Relaxed structures from a DFT study of the In vacancy at the In core of the 90° Shockley partial in InP (F-43m)

They can include metastable forms and reference structures, such as a clean host or a free molecule. Learned potentials proposed many of the starting structures, and made any amorphous part.

The defect in the dipole's cell (In287P288, charge +3), relaxed in r2SCAN:
575
Lattice="20.4103 -20.5032 0.021 22.9027 20.5032 -0.0398 0 0 16.707" pbc="T T T"
P 11.417 -10.697 0.024
P 28.304 -7.238 0.002
In 30.706 -6.406 0.022
In 9.011 -6.339 0.019
P 37.72 -3.914 -0.001
P 30.786 -3.843 0.007
P 8.998 -3.75 0.024
In 4.025 -2.982 0.011
In 11.435 -2.828 0.015
P 3.739 -0.424 0
P 36.903 2.929 -0.01
P 8.026 3.034 -0.002
In 17.226 3.84 -0.009
P 31.874 6.344 0.036
P 17.379 6.391 0.004
P 24.575 6.418 -0.012
P 10.277 6.489 -0.013
In 34.305 7.221 -0.007
In 12.657 7.324 -0.005
In 19.783 7.258 -0.006
In 27.004 7.267 -0.004
P 12.659 9.849 0
P 19.83 9.814 0.002
P 27.061 9.834 -0.008
In 15.058 10.663 0.035
In 22.23 10.688 -0.01
In 29.485 10.693 0.006
P 22.205 13.25 -0.017
P 29.493 13.272 -0.012
In 17.414 14.044 -0.005
In 24.612 14.106 -0.021
In 19.672 17.499 -0.034
In 31.856 3.765 0.108
P 15.023 13.205 0.09
In 33.196 -3.074 0.288
P 33.949 -0.605 0.901
P 36.027 -0.621 1.738
P 15.57 -0.407 1.921
P 12.762 -3.802 2.018
P 30.02 -0.487 2
P 22.87 -0.432 2.012
In 18.043 0.436 1.998
In 25.329 0.447 1.972
In 40.932 0.447 2.023
In 6.791 3.922 2.045
In 9.059 7.339 2.04
In 23.271 17.516 2.043
P 22.957 20.069 2.012
P 17.672 -17.512 2.083
In 20.085 -16.655 2.084
P 19.937 -14.1 2.089
P 27.1 -14.044 2.075
In 15.038 -13.289 2.096
In 22.341 -13.246 2.086
P 15.038 -10.706 2.091
P 22.294 -10.687 2.086
P 29.45 -10.633 2.084
In 31.858 -9.85 2.095
In 10.21 -9.806 2.114
In 17.464 -9.843 2.089
In 24.691 -9.822 2.083
P 17.51 -7.268 2.079
P 24.717 -7.264 2.082
P 31.851 -7.322 2.095
P 10.236 -7.215 2.106
In 12.676 -6.38 2.062
In 19.938 -6.418 2.079
In 27.113 -6.403 2.083
P 20.068 -3.851 2.065
P 5.299 -3.8 2.105
P 27.212 -3.847 2.071
In 36.531 -3.132 2.101
In 15.227 -2.963 2.05
In 22.498 -2.98 2.063
In 29.613 -3.029 2.089
In 7.723 -2.905 2.113
P 7.503 -0.332 2.129
In 4.968 0.448 2.079
P 4.45 2.972 2.066
P 18.422 2.97 2.057
P 25.664 2.991 2.051
P 11.339 3.133 2.119
In 35.556 3.7 2.077
In 20.841 3.85 2.058
In 28.133 3.817 2.065
In 13.745 3.935 2.096
P 35.513 6.297 2.068
P 20.975 6.404 2.077
P 28.222 6.384 2.076
P 13.819 6.467 2.091
In 30.663 7.218 2.128
In 16.225 7.273 2.091
In 23.384 7.281 2.076
P 16.247 9.814 2.115
P 23.437 9.84 2.078
P 30.698 9.802 2.094
In 18.641 10.671 2.089
In 25.852 10.7 2.077
P 18.605 13.223 2.091
P 25.843 13.267 2.069
In 20.995 14.094 2.072
In 28.262 14.131 2.073
P 20.88 16.651 2.054
In 34.237 -6.514 2.224
P 33.029 2.878 2.247
In 11.462 0.62 2.254
P 34.177 -3.981 2.413
In 32.337 0.414 2.639
P 39.632 -0.43 4.043
In 28.788 0.427 4.034
In 37.133 0.426 3.987
P 3.692 -0.43 4.13
P 19.241 -0.441 4.096
P 26.383 -0.429 4.123
In 1.246 0.432 4.13
In 21.704 0.436 4.113
In 14.741 0.467 4.142
P 14.925 3.005 4.146
P 22.025 2.983 4.143
P 36.879 2.966 4.144
In 39.325 3.829 4.126
In 24.46 3.853 4.141
P 24.49 16.66 4.136
In 19.672 17.532 4.128
P 21.275 -17.527 4.175
In 23.666 -16.662 4.177
P 16.294 -14.113 4.18
P 23.527 -14.111 4.18
In 18.714 -13.255 4.177
In 25.908 -13.235 4.179
P 11.42 -10.711 4.194
P 18.681 -10.69 4.177
P 25.859 -10.688 4.178
In 13.839 -9.82 4.182
In 21.096 -9.835 4.176
In 28.245 -9.834 4.174
P 21.13 -7.271 4.17
P 28.246 -7.299 4.175
P 13.87 -7.235 4.176
In 30.66 -6.567 4.189
In 16.31 -6.4 4.166
In 23.539 -6.406 4.17
In 9.031 -6.302 4.195
P 30.637 -4.048 4.164
P 37.732 -3.889 4.199
P 16.422 -3.82 4.156
P 23.66 -3.844 4.159
P 9.064 -3.687 4.198
In 3.992 -2.986 4.174
In 11.609 -3.024 4.159
In 18.886 -2.992 4.158
In 26.069 -2.979 4.157
P 12.411 -0.551 4.229
P 29.327 2.944 4.179
P 7.87 3.115 4.173
In 17.32 3.87 4.155
In 10.193 4.085 4.182
P 31.868 6.335 4.24
P 17.402 6.414 4.177
P 24.587 6.414 4.157
P 10.239 6.59 4.154
In 34.307 7.204 4.162
In 12.65 7.344 4.164
In 19.804 7.27 4.166
In 27.014 7.268 4.161
P 19.835 9.82 4.174
P 27.07 9.838 4.162
P 12.649 9.871 4.174
In 15.062 10.645 4.208
In 22.234 10.689 4.166
In 29.495 10.703 4.174
P 22.2 13.246 4.16
P 29.511 13.288 4.159
In 17.415 14.06 4.184
In 24.604 14.101 4.152
In 31.837 3.756 4.33
P 15.043 13.178 4.263
In 8.441 0.621 4.357
In 32.925 -3.108 4.49
P 32.235 -0.622 5.126
In 10.882 0.712 5.767
P 30.149 -0.621 5.943
P 36.152 -0.496 6.13
In 40.887 0.431 6.14
In 29.575 -3.115 6.238
P 22.823 -0.422 6.246
In 18.206 0.433 6.243
In 25.266 0.459 6.237
P 18.458 2.981 6.248
P 25.634 2.999 6.247
P 11.408 3.151 6.201
In 28.09 3.843 6.239
In 20.875 3.854 6.244
In 13.781 3.956 6.18
P 13.834 6.481 6.239
In 23.394 7.271 6.248
P 25.815 13.237 6.241
In 20.995 14.104 6.244
In 28.229 14.085 6.24
P 20.87 16.663 6.221
In 23.26 17.525 6.219
P 22.941 20.08 6.176
P 17.642 -17.522 6.26
In 20.062 -16.668 6.267
P 19.924 -14.111 6.27
P 27.088 -14.051 6.289
In 22.329 -13.256 6.272
In 15.084 -13.246 6.274
P 15.058 -10.676 6.274
P 22.286 -10.696 6.268
P 29.445 -10.616 6.274
In 10.212 -9.82 6.282
In 17.481 -9.824 6.266
In 24.683 -9.832 6.27
In 31.857 -9.839 6.289
P 17.516 -7.252 6.26
P 24.706 -7.276 6.263
P 31.853 -7.305 6.298
P 10.231 -7.228 6.279
In 12.671 -6.389 6.29
In 19.944 -6.409 6.26
In 27.104 -6.434 6.269
P 5.229 -3.859 6.262
P 27.177 -3.881 6.258
P 12.741 -3.799 6.321
P 20.073 -3.841 6.253
In 7.636 -2.974 6.258
In 15.233 -3.031 6.283
In 22.503 -2.974 6.251
In 36.529 -3.042 6.273
P 7.121 -0.453 6.283
P 15.757 -0.482 6.261
In 4.725 0.428 6.292
P 4.401 2.974 6.267
In 35.655 3.826 6.276
In 6.745 3.911 6.277
P 20.983 6.407 6.254
P 28.207 6.402 6.259
P 35.565 6.386 6.252
In 30.647 7.238 6.305
In 16.237 7.29 6.261
In 9.04 7.359 6.252
P 16.25 9.827 6.296
P 23.431 9.829 6.253
P 30.691 9.813 6.269
In 18.648 10.67 6.262
In 25.845 10.676 6.251
P 18.613 13.217 6.263
In 34.248 -6.506 6.365
P 33.223 2.936 6.427
P 34.204 -3.965 6.481
In 33.859 0.462 6.81
P 10.818 -0.423 8.091
P 26.575 -0.421 8.249
In 29.083 0.437 8.186
In 37.401 0.397 8.166
P 21.134 -7.267 8.349
P 23.674 -3.835 8.34
In 11.31 -2.975 8.319
In 26.083 -2.954 8.34
P 39.805 -0.447 8.278
In 14.969 0.675 8.312
P 36.903 2.927 8.345
P 7.963 2.969 8.317
P 22.013 2.982 8.348
P 29.361 2.974 8.306
P 14.904 3.156 8.319
In 39.324 3.837 8.326
In 17.352 3.915 8.332
In 24.447 3.86 8.341
In 10.255 4.004 8.283
P 24.572 6.414 8.346
P 10.247 6.521 8.321
In 34.305 7.215 8.345
In 12.651 7.308 8.328
In 19.817 7.284 8.344
P 12.655 9.836 8.341
P 27.047 9.816 8.346
In 22.236 10.692 8.342
P 22.195 13.25 8.336
P 29.452 13.23 8.336
In 17.413 14.043 8.349
In 24.6 14.097 8.329
P 24.481 16.656 8.311
In 19.673 17.5 8.321
P 21.263 -17.528 8.364
In 23.654 -16.659 8.381
P 16.297 -14.108 8.367
P 23.531 -14.104 8.367
In 18.716 -13.252 8.362
In 25.91 -13.21 8.379
P 11.417 -10.704 8.375
P 18.681 -10.687 8.357
P 25.884 -10.66 8.363
In 13.84 -9.832 8.371
In 21.095 -9.832 8.356
In 28.273 -9.788 8.369
P 13.882 -7.251 8.375
P 28.304 -7.239 8.36
In 8.964 -6.406 8.365
In 16.319 -6.418 8.365
In 23.543 -6.4 8.351
In 30.706 -6.406 8.375
P 37.721 -3.914 8.352
P 8.887 -3.833 8.356
P 16.443 -3.843 8.374
P 30.787 -3.843 8.359
In 3.985 -2.996 8.354
In 18.896 -2.998 8.353
P 3.634 -0.446 8.413
P 19.216 -0.443 8.397
In 1.186 0.425 8.353
In 8.294 0.409 8.35
In 21.666 0.439 8.355
P 31.872 6.34 8.389
P 17.41 6.447 8.352
In 27.001 7.254 8.352
P 19.836 9.832 8.354
In 15.052 10.662 8.386
In 29.47 10.66 8.36
P 15.021 13.204 8.441
In 31.855 3.762 8.46
In 33.198 -3.075 8.641
P 33.953 -0.606 9.252
P 36.03 -0.624 10.092
In 11.424 0.696 10.205
In 25.33 0.446 10.344
P 17.666 -17.516 10.446
P 27.115 -14.1 10.446
P 22.294 -10.689 10.444
P 29.453 -10.659 10.447
In 31.858 -9.862 10.443
In 17.465 -9.85 10.449
In 24.69 -9.821 10.449
P 24.72 -7.264 10.438
P 31.851 -7.331 10.445
In 19.942 -6.423 10.441
In 27.116 -6.405 10.442
In 12.644 -6.331 10.432
P 20.076 -3.856 10.441
P 5.238 -3.841 10.448
P 27.216 -3.849 10.425
P 12.673 -3.724 10.393
In 15.166 -2.969 10.413
In 22.503 -2.981 10.429
In 29.617 -3.03 10.443
P 30.025 -0.489 10.352
P 22.872 -0.434 10.413
In 40.92 0.442 10.398
P 4.466 2.966 10.434
P 18.396 2.974 10.441
P 25.66 2.989 10.417
P 11.391 3.186 10.396
In 35.555 3.699 10.431
In 20.828 3.844 10.432
In 28.131 3.813 10.424
In 6.839 3.853 10.422
In 13.782 3.991 10.45
P 35.51 6.296 10.423
P 20.965 6.399 10.437
P 28.218 6.379 10.435
P 13.827 6.51 10.43
In 9.067 7.308 10.428
In 16.237 7.293 10.447
In 23.376 7.271 10.434
P 23.425 9.829 10.433
P 30.694 9.792 10.449
In 18.645 10.678 10.446
In 25.839 10.682 10.432
P 18.605 13.227 10.447
P 25.817 13.246 10.421
In 20.994 14.094 10.43
In 28.233 14.096 10.425
P 20.876 16.65 10.412
In 23.267 17.512 10.406
P 22.941 20.064 10.415
In 20.076 -16.657 10.456
P 19.933 -14.103 10.451
In 15.036 -13.294 10.455
In 22.336 -13.246 10.454
P 15.039 -10.712 10.458
In 10.209 -9.818 10.466
P 17.516 -7.277 10.451
P 10.222 -7.229 10.451
In 36.532 -3.136 10.456
In 7.654 -2.98 10.47
P 15.413 -0.385 10.533
In 4.879 0.429 10.482
In 17.99 0.439 10.474
In 30.661 7.21 10.484
P 16.25 9.83 10.467
In 34.236 -6.52 10.578
P 7.378 -0.415 10.566
P 33.029 2.878 10.601
P 34.178 -3.985 10.766
In 32.342 0.413 10.99
In 37.125 0.424 12.345
P 39.62 -0.434 12.411
In 28.799 0.427 12.388
P 21.295 -17.527 12.538
In 23.69 -16.667 12.543
P 16.29 -14.119 12.537
P 23.538 -14.115 12.539
In 18.709 -13.259 12.536
In 25.926 -13.253 12.539
P 18.682 -10.697 12.534
P 25.868 -10.703 12.531
In 13.829 -9.801 12.534
In 21.094 -9.841 12.531
In 28.254 -9.849 12.535
P 21.137 -7.28 12.525
P 28.25 -7.312 12.53
P 13.854 -7.209 12.525
In 30.663 -6.574 12.541
In 9.007 -6.35 12.543
In 16.299 -6.39 12.522
In 23.543 -6.409 12.524
P 30.64 -4.055 12.516
P 23.67 -3.851 12.515
P 8.998 -3.759 12.532
P 16.388 -3.812 12.51
In 4 -3.001 12.544
In 18.856 -3.002 12.515
In 26.076 -2.981 12.512
In 11.44 -2.841 12.484
P 19.171 -0.446 12.536
P 26.4 -0.434 12.479
P 11.443 -0.239 12.513
In 1.259 0.431 12.525
In 21.656 0.432 12.498
P 29.331 2.943 12.534
P 8.048 3.03 12.51
P 14.8 3.045 12.55
P 21.999 2.976 12.516
P 36.873 2.964 12.5
In 17.233 3.847 12.529
In 24.441 3.845 12.504
In 39.319 3.825 12.485
P 17.374 6.398 12.534
P 24.574 6.405 12.517
P 10.277 6.506 12.509
In 34.306 7.207 12.518
In 19.78 7.255 12.524
In 27.003 7.258 12.518
In 12.654 7.351 12.528
P 19.827 9.809 12.53
P 27.057 9.826 12.517
P 12.649 9.876 12.526
In 22.226 10.681 12.523
In 29.482 10.685 12.529
P 22.198 13.24 12.517
P 29.487 13.265 12.511
In 17.415 14.059 12.542
In 24.602 14.094 12.512
P 24.494 16.654 12.497
In 19.672 17.529 12.488
P 11.416 -10.707 12.551
P 37.731 -3.891 12.557
P 3.712 -0.444 12.566
In 8.665 0.55 12.611
In 14.099 0.582 12.616
P 31.868 6.336 12.597
In 15.064 10.644 12.568
P 15.043 13.177 12.619
In 31.839 3.757 12.685
In 10.393 3.981 12.657
In 32.928 -3.111 12.843
P 32.239 -0.625 13.478
P 30.156 -0.624 14.297
P 36.145 -0.498 14.486
In 40.885 0.432 14.501
P 22.938 20.074 14.547
P 17.647 -17.522 14.614
In 20.067 -16.669 14.619
P 19.925 -14.113 14.624
P 27.134 -14.089 14.622
In 22.33 -13.257 14.622
In 15.079 -13.243 14.625
P 15.055 -10.674 14.615
P 22.288 -10.699 14.62
P 29.46 -10.649 14.626
In 10.211 -9.81 14.642
In 17.478 -9.825 14.616
In 24.684 -9.833 14.615
In 31.862 -9.843 14.648
P 17.517 -7.257 14.603
P 24.709 -7.279 14.614
P 10.228 -7.219 14.634
In 19.944 -6.417 14.607
In 27.106 -6.435 14.618
In 12.644 -6.312 14.614
P 20.071 -3.855 14.593
P 27.182 -3.884 14.611
P 5.278 -3.829 14.628
P 12.666 -3.715 14.603
In 29.579 -3.118 14.59
In 7.709 -2.982 14.631
In 15.152 -2.981 14.603
In 22.499 -2.984 14.599
In 36.526 -3.044 14.628
P 7.463 -0.413 14.645
P 15.388 -0.409 14.591
P 22.839 -0.435 14.584
In 4.943 0.44 14.625
In 17.922 0.435 14.595
In 25.275 0.457 14.583
P 11.419 2.788 14.605
P 4.489 2.971 14.603
P 18.378 2.961 14.61
P 25.636 2.997 14.598
In 20.811 3.836 14.603
In 28.092 3.844 14.592
In 35.651 3.828 14.631
In 6.858 3.862 14.604
In 13.606 3.982 14.615
P 20.959 6.393 14.61
P 28.208 6.403 14.613
P 35.562 6.387 14.607
P 13.821 6.5 14.609
In 9.092 7.318 14.606
In 16.226 7.278 14.629
In 23.374 7.265 14.605
P 23.429 9.826 14.609
P 30.692 9.818 14.625
In 18.645 10.665 14.62
In 25.845 10.683 14.607
P 18.615 13.213 14.62
P 25.832 13.25 14.599
In 20.997 14.102 14.602
In 28.25 14.105 14.602
P 20.877 16.661 14.579
In 23.27 17.522 14.581
P 31.853 -7.309 14.653
In 34.248 -6.508 14.722
In 30.647 7.243 14.661
P 16.25 9.819 14.655
P 34.203 -3.967 14.837
P 33.221 2.936 14.782
In 33.855 0.462 15.166
In 29.089 0.437 16.536
In 37.394 0.399 16.518
P 19.195 -0.451 16.63
P 26.584 -0.424 16.595
P 39.795 -0.449 16.629
P 11.396 -0.239 16.625
In 14.18 0.556 16.63
In 10.382 3.956 16.57
P 21.291 -17.525 16.701
In 23.686 -16.663 16.702
P 16.296 -14.105 16.715
P 23.543 -14.106 16.705
In 18.715 -13.249 16.712
In 25.922 -13.21 16.688
P 18.68 -10.685 16.706
P 25.888 -10.659 16.701
In 13.839 -9.821 16.705
In 21.094 -9.833 16.706
In 28.277 -9.787 16.704
P 21.133 -7.269 16.699
P 13.877 -7.241 16.678
In 16.314 -6.404 16.692
In 23.543 -6.403 16.7
P 16.422 -3.835 16.667
P 23.675 -3.84 16.687
In 18.875 -3.003 16.677
In 26.082 -2.955 16.689
In 1.256 0.432 16.675
In 21.643 0.435 16.654
In 8.661 0.551 16.684
P 14.79 3.045 16.678
P 22.008 2.977 16.68
P 29.364 2.975 16.658
In 39.323 3.839 16.676
In 24.442 3.863 16.683
P 24.513 16.669 16.668
